Simulation summary

amorphous WO₃ with an OH density of 4.1 nm⁻², as a model of native W oxide, reaction O-[C3H9Si]* + MoO2Cl2 → O-MoOCl2(O[C3H9Si])* at a full inhibitor layer of (dimethylamino)trimethylsilane (bound by SiMe3(NMe2) + H* → SiC3H9* + C2H7N; 2.7 per nm²), less one molecule per cell,, in-plane cell area 1.46 nm², pressure of the gas 10 Pa
functional: transition-state theory on HSE06-D3(BJ)//r2SCAN+rVV10
remark: not checked against measurements; one patch of a glass that a learned potential made; with estimated vibrations
lg(k/s⁻¹) for the reaction starting from the adsorbed state, 400 °C: -0.7

HfO₄Zr [#2], Br atom occupying an O lattice site, at the 2i position of the ordered alloy, a site surrounded by 1 Hf, 2 Zr and 1 O atoms at 2.20 Å on average, under growth where the defect forms most readily, with Br and O chemical potentials of -1.94 and -5.3 eV relative to their elemental values
functional: r2SCAN with HSE06 band edges
remark: not converged with the cell's size; not checked against measurements
formation energy (charge +1, Fermi level at VBM): -0.50 eV
formation energy (charge -1, Fermi level at VBM): 9.71 eV
formation energy (EF = Eg/2): 2.19 eV

β-Si3N4(0001) with 6.0 OH and 6.0 NH per nm², reaction O-H* + MoO2Cl2 → O-MoO2Cl* + HCl at a full inhibitor layer of (dimethylamino)trimethylsilane (bound by SiMe3(NMe2) + H* → SiC3H9* + C2H7N; 2.0 per nm²), less one molecule per cell,, 1.50 nm² cell, gas at 10 Pa
functional: transition-state theory on r2SCAN+rVV10
remark: not checked against measurements; the slab has a lower form; with estimated vibrations
Arrhenius parameter Ea for the rate constant from the adsorbed state at 400 °C: 0.73 eV
log10(ν / s⁻¹) of the reaction out of the adsorbed state at 400 °C: 13.2
lg(k/s⁻¹) for the reaction starting from the adsorbed state, 400 °C: 7.8
log10 of the reverse rate constant in s⁻¹ at 400 °C: 10.4
Ea,des of the gaseous product at 400 °C (Arrhenius): 0.28 eV
log10 of the attempt frequency for desorption of the volatile product in s⁻¹ at 400 °C: 14.8

NTi [#225], under uniaxial strain perpendicular to (110), in-plane lattice parameters fixed
functional: r2SCAN
remark: run without spin, though a magnetic state lies lower at the highest stress; past the first instability in r2SCAN
Ti-N bond length (most elongated bond of this type) under a tensile strain of 9%: 2.213 Å
Ti-N bond length (most elongated bond of this type) under a tensile strain of 12%: 2.246 Å
Ti-N bond length (most elongated bond of this type) under a tensile strain of 15%: 2.280 Å
Ti-N bond length (most elongated bond of this type) under a tensile strain of 18%: 2.314 Å
Ti-N bond length (most elongated bond of this type) under a tensile strain of 21%: 2.348 Å
Ti-N bond length (most elongated bond of this type) under a tensile strain of 24%: 2.383 Å

amorphous InGaZnO4 (cooled at 270 K/ps), O atom (bonded to 2 In and 1 Ga; 2.52 Å from the defect) at an O vacancy holding one H (charge +1; as H on metal; the missing O was bonded to 2 In and 2 Ga; nearest metals Ga at 1.8 Å, In at 2.1 Å, Ga at 2.3 Å, In at 2.5 Å and In at 3.6 Å)
functional: HSE06 on r2SCAN geometries
remark: such values missed their lab check; a learned potential made the glass
electric quadrupole coupling constant C_Q of the O-17 nucleus: 5.60 MHz

non-crystalline Al₂O₃ with 7.2 surface OH groups per square nanometer, reaction [C2H3O2]* + AlMe2(OiPr) → Me* + [C2H3O2]AlMe(OiPr)* (AlMe2(OiPr) = isopropoxodimethylaluminium) at a full inhibitor layer of acetic acid (bound by AcOH + OH* → C2H3O2* + H2O; 5.4 per nm²), less one molecule per cell,, cell footprint 1.11 nm²
functional: rev-vdW-DF2//r2SCAN+rVV10
remark: not checked against measurements; one patch of a glass that a learned potential made; the reference layer relaxed to a lower form; the slab has a lower form
energy of the adsorbed products relative to the separated reactants: -0.19 eV

amorphous MoO3 with 4.1 OH per nm² (a model of molybdenum's native oxide), butylphosphonic acid adsorbed, 1.46 nm² cell
functional: r2SCAN+rVV10
remark: one patch of a glass that a learned potential made
adsorption-induced dipole moment per cell, positive if its positive end points away from the surface: 0.32 e Å
ZPE correction to the adsorption energy: 0.06 eV
entropy change on adsorption (harmonic approximation, 250 °C, 1 bar): -231 J/(mol K)

CCCC adsorbed on Al-terminated γ-TiAl(110)
functional: rev-vdW-DF2
remark: this method missed its lab check
formation energy ΔEf with respect to gaseous CH₄ and H₂: 5.54 eV

amorphous In-Zn oxide (In:Zn = 1:5), O atom (bonded to 1 In and 3 Zn; 3.83 Å from the defect) at interstitial H (charge +1; as a hydroxyl; nearest metals Zn at 2.4 Å, Zn at 2.5 Å, Zn at 2.5 Å, Zn at 2.6 Å and Zn at 2.7 Å)
functional: r2SCAN
remark: such values missed their lab check; a learned potential made the glass; includes a lasting rearrangement of the glass
electric quadrupole coupling constant C_Q of the O-17 nucleus: 1.47 MHz
quadrupolar asymmetry parameter ηQ: 0.80

gaseous SbMe2, name: dimethylantimony
functional: ωB97M-V without VV10//ωB97X-D3(BJ)
remark: not checked against measurements
static isotropic electronic polarizability α_iso: 10.8 Å^3

isolated neutral Ca–Br atom pair, pair energy minus the sum of the isolated-atom energies, lowest state found
functional: scalar-relativistic CCSD(T)
remark: not checked against measurements
interaction energy ΔE_int at 0.9 Å: 195.0 eV
interaction energy ΔE_int at 1 Å: 129.4 eV
interaction energy ΔE_int at 1.1 Å: 86.92 eV
interaction energy ΔE_int at 1.3 Å: 41.37 eV
interaction energy ΔE_int at 1.4 Å: 28.89 eV
interaction energy ΔE_int at 1.5 Å: 19.59 eV

otherwise H-terminated Ge(111), reaction Cl* + H* → HCl(g) (recombinative desorption) at two neighbouring top atoms (Ge-Cl and Ge-H), cell cross-section 1.25 nm² parallel to the surface
functional: r2SCAN+rVV10
change in the reaction energy on including ZPE, with the products fully separated: -0.06 eV

monoclinic HfO2(010) between TiN(001) electrodes with 3.7 more O per nm², O atom (bonded to 2 Ti at 1.80 to 2.65 Å and 1 Hf at 1.96 Å; bonded to the added Ti; 1.8 Å into the monoclinic HfO2(010) from the electrode's outer plane) at Ti on Hf's site (3.2 Å into the monoclinic HfO2(010) from the electrode's outer plane) in a stack
functional: LAK ΔSCF on r2SCAN geometries
remark: atoms' shifts narrowly missed their lab check; one small model of the interface; the shift's zero is unsure by a few tenths of an eV
binding-energy shift of the O 1s photoelectron line from its mean position in defect-free m-HfO₂(010) at 3–5.5 Å from the metal: -1.05 eV

pristine Ru(0001), reaction RuO4 → RuO3* + O* at a full inhibitor layer of CF3COOH (bound by CF3COOH → C2O2F3* + ½ H2; 6.3 per nm²), in-plane cell area 1.57 nm², pressure of the gas 10 Pa
functional: transition-state theory on optB88-vdW//r2SCAN+rVV10
remark: not checked against measurements; from a constrained structure, not a true saddle; the inhibitors move aside, over an unknown barrier; the rate leaves out the wait in a deeper state, so may be far too fast; the top may be a constrained point on the way into the layer; with estimated vibrations
common logarithm of the net per-site reaction rate in s⁻¹ at 150 °C, competition from other reactions ignored: -32.7
common logarithm of the net per-site reaction rate in s⁻¹ at 250 °C, competition from other reactions ignored: -26.3
common logarithm of the net per-site reaction rate in s⁻¹ at 350 °C, competition from other reactions ignored: -22.0

Ge dangling bond back-bonded to three Ge atoms near the GeO₂/Ge(001) interface (model 2), at a depth of 0.0 Å in the Ge from interface 2
functional: HSE06
remark: one site in one model; this method failed its lab check on Si and SiC
defect level for the vertical transition from charge 0 to -1, measured from the germanium valence band edge: 0.44 eV
lattice relaxation energy following the vertical 0 → -1 transition: 0.42 eV
defect level for the vertical transition from charge -1 to 0, measured from the germanium valence band edge: -0.29 eV
lattice relaxation energy following the vertical -1 → 0 transition: 0.30 eV
total mass-weighted displacement, 0/-1: 4.5 amu^½ Å

gas-phase dissociation OsMe → Os + CH3
functional: ωB97M-V//ωB97X-D3(BJ)
remark: not checked against measurements
bond dissociation energy at 0 K: 2.42 eV

H-containing amorphous SiOCN (11 at.% H, simulated as Si₄₀O₄₀N₁₈C₁₀H₁₄), reaction Si-O + H2 → Si-H + H-O of one molecule with one Si-O bond, attack at the Si of one SiO3C1 unit, 1.67 Å bond picked for low saddle-point energy, leaving O shared by 2 Si with a bridging angle of 158°
functional: r2SCAN on r2SCAN+rVV10 geometries
remark: barely checked against measurements; the glass is a bond-switching model; other bonds change too; probably about 0.2 eV too low, to judge by coupled cluster on molecules; the highest of 2 saddles
saddle-point energy (isolated molecule + pristine glass taken as zero): 1.90 eV
barrier height from the molecule's lowest-energy configuration adjacent to the bond: 1.93 eV

dissociation of adsorbed CH₃CHC into CH₂CHC* and H* on Si-terminated t-MoSi₂(112) (tetragonal)
functional: harmonic transition-state theory on rev-vdW-DF2
remark: this method missed its lab check on barriers; the surface itself rearranges
log10 of the forward rate constant in s⁻¹ at 200 °C: 7.5
log10 of the forward rate constant in s⁻¹ at 300 °C: 8.5
log10 of the forward rate constant in s⁻¹ at 400 °C: 9.2

an isolated pair of neutral Cu and Cs atoms, lowest electronic state found, positive if the Cs end is positive
functional: scalar-relativistic r2SCAN
remark: the basis may hold a barely bound electron too tightly
dipole moment at a separation of 0.4 Å: -0.85 D

the gas-phase dissociation FSO3H → SO2F + OH, parent molecule: fluorosulfonic acid
functional: ωB97M-V//ωB97X-D3(BJ)
remark: not checked against measurements
bond dissociation energy at 0 K: 3.91 eV

Al₃Ni₂ [#164], vacancy-mediated Ni self-diffusion jump, hop length 2.72 Å, hop vector (0.33, 0.67, -0.29) in units of the lattice vectors a, b, c
functional: RPBE + a wind-force scattering model
remark: the same calculation in r2SCAN missed its lab check; its sign is often wrong in transition metals
electron-wind coefficient K = Z*_wind ρ for current along the jump (negative for a push along the electron flow): -344 micro-ohm cm

α-cristobalite SiO₂(101) at a single-silanol coverage of 4.9 groups/nm², etch step (*O)3SiF + H2S(g) → (*O)2SiF(SH) + *OH (H2S breaking the Si-O back bond), computational cell spanning 1.63 nm² in the surface plane
functional: HSE06-D3(BJ)//r2SCAN+rVV10
remark: r2SCAN+rVV10 missed its lab check on barriers
Ea (from the adsorbed state): 1.94 eV
transition-state energy minus the sum of the isolated reactant energies: 1.43 eV
reverse activation energy: 0.35 eV

a-In-Zn-O (cation ratio In:Zn = 2:1), O atom (bonded to 3 In; 3.88 Å from the defect) at interstitial H (charge -1; as H on metal; nearest metals Zn at 1.6 Å, In at 2.1 Å, In at 3.1 Å, In at 3.6 Å and Zn at 3.6 Å)
functional: HSE06 on r2SCAN geometries
remark: such values missed their lab check; a learned potential made the glass; usually not the lowest form at this charge; the sign means little, as η is near 1
electric quadrupole coupling constant C_Q of the O-17 nucleus: 4.75 MHz

pristine Pt(111), one impact of a neutral 4 eV Xe atom, impact at 45° to the surface normal on a slab at 0 K, incoming line at perpendicular distances of 1.84 and 1.91 Å from two uppermost Pt atoms, depth positive below the highest host atom and negative above
functional: r2SCAN molecular dynamics
remark: one trajectory, not a mean
depth of the incident particle at 142.7 fs: -2.08 Å
depth of the incident particle at 172.7 fs: -2.03 Å
depth of the incident particle at 244.7 fs: -2.50 Å
depth of the incident particle at 316.7 fs: -3.23 Å
depth of the incident particle at 388.7 fs: -3.97 Å
depth of the incident particle at 460.7 fs: -4.68 Å